DFT results

Sn₂In₃IrCa₃(10-10) surface in P-62m, terminated by Ca over Sn | DFT-r2SCAN | electron work function: 3.4 eV
Y5In3 in P63/mcm, (0001) surface, ending in Y3In3 over 2 Y | DFT-r2SCAN | electron work function: 3.7 eV
La₅N₄F(011) surface in Immm, terminated by F over La | DFT-r2SCAN | electron work function: 1.3 eV
Pt₃PdY₄(012) surface in Pm, terminated by 2 Pt over 2 Y | DFT-r2SCAN | electron work function: 3.4 eV
YNiAl4Ge2 in R-3m, (0001) surface, ending in half a plane of Y over Ge | DFT-r2SCAN | electron work function: 2.4 eV
HfTi3N4 in Cmmm, (010) surface, ending in Ti2N2 over HfTiN2 | DFT-r2SCAN | electron work function: 2.8 eV
Ba3Bi4O12 in Im-3m, (100) surface, ending in 4 O over 4 Bi | DFT-r2SCAN | electron work function: 5.1 eV
Pd₂Ni(101) surface in I4/mmm, terminated by a half layer of Ni over Pd | DFT-r2SCAN | electron work function: 4.6 eV
Zr₂Sc₆O(001) surface in C2/m, terminated by 2 Sc over O | DFT-r2SCAN | electron work function: 3.6 eV
AlGa₂Ti₃(110) surface in Cmmm, terminated by a half layer of Al over Ti | DFT-r2SCAN | electron work function: 4.0 eV
CsCl-type CdY(100) surface, terminated by Y over Cd | DFT-r2SCAN | electron work function: 3.0 eV
Ga₂ZnBaSi(101) surface in Imm2, terminated by Ba over Ga | DFT-r2SCAN | electron work function: 1.9 eV
L12 Pt₃Zr(110) surface, terminated by 2 Pt over ZrPt | DFT-r2SCAN | electron work function: 4.9 eV
V₄C₃(010) surface in Cmmm, terminated by V₂C₂ over V₂C | DFT-r2SCAN | electron work function: 4.0 eV
Zn₃AuSr(112) surface in I4mm, terminated by Zn over SrZn₂ | DFT-r2SCAN | electron work function: 3.4 eV
ordered Hf₀.₅Zr₀.₅AuGa(10-10) surface in P-6m2, terminated by 2 Au over HfZr | DFT-r2SCAN | electron work function: 5.0 eV